First-principles data

We ran r2SCAN meta-GGA on Cu2 In7 La3 [R3̄m, No. 166] and found that its Im ε_inter at ħω = 3 eV is 17 and its Im ε_inter at ħω = 5 eV is 6.0. We ran r2SCAN meta-GGA on Hf1 Ni1 Sc2 [Cmcm, No. 63] and found that its Im ε_inter at ħω = 3 eV is 12 and its Im ε_inter at ħω = 5 eV is 6.9.